[r2SCAN] tetragonal Ir2 Si2 Sr1 [I4/mmm], -1.5% [100] uniaxial strain: DOS near EF (about ±0.2 eV) = 0.246 states/eV per atom, strain-induced change in total energy = 3.184 meV atom⁻¹, uniaxial stress σ (positive in tension) = -3.725 GPa
[revTPSS] trigonal N3 Nb1 Ta1 V1 [P3m1], at 6 gigapascals: DOS near EF (about ±0.2 eV) = 0.582 states/eV per atom
[r2SCAN] Ba3Ag3AuIn2 [Cm], +0.5% biaxial strain in the (100) plane: DOS near EF (about ±0.2 eV) = 0.630 states/eV per atom, strain-induced change in total energy = 0.175 meV atom⁻¹, mean in-plane stress σ∥ (positive = tensile) = 0.294 GPa
[PBEsol] tetragonal Bi1 Sc4 Se3 [I4/mmm]: DOS near EF (about ±0.2 eV) = 0.526 states/eV per atom, shear modulus (VRH average) = 41.31 GPa, Young's modulus E in the Hill approximation = 106.0 GPa, elastic stiffness coefficient c11 = 193.6 GPa, elastic stiffness coefficient c12 = 23.82 GPa, elastic stiffness coefficient c13 = 24.30 GPa